Computed values

At the DFT (PBEsol) level, Zn substituting for Cd in Cd2SnSe4 (space group I-42m) (1 in 10) shows a computed widest gap in the density of states around E_F of 0.891 eV and a computed E_LUMO − E_HOMO of 0.891 eV.
According to hybrid DFT (HSE06), a (1 1 0) slab of Ag4Zr (space group I4/m, #87) (film thickness 18.5 Å) has a computed bandgap of 0.00 eV.
At the hybrid DFT (HSE06) level, Mo4NbTa2Ti (space group R-3m, #166) shows a D(E) averaged from about 0.4 eV below to about 0.4 eV above E_F of 0.835 states/eV per atom.
According to DFT (PBEsol), BaCu2Al (space group P63/mmc) has a formation enthalpy of -0.19 eV per atom.